PET-MAD-S 1.6+D3(BJ) (machine-learned potential) gives NbSb2Ta (space group Imm2) a bulk modulus B0 of 123 GPa. PBE gives TaNb4N5 (space group P-6m2) (+2% uniaxial strain along [11-20]) a D(E) averaged from about 0.2 eV below to about 0.2 eV above EF of 0.093 states/eV per atom.